Zn_Ti substitutional defect at the (113) twin boundary in C54-type TiSi₂, substituting on the most compressed Ti site, one solute atom per 0.72 nm², with a the shortest axis and c the longest by r2SCAN meta-GGA (remark: not checked against measurements) => solute binding energy relative to a substitutional site in bulk TiSi₂, negative if bound -0.24 eV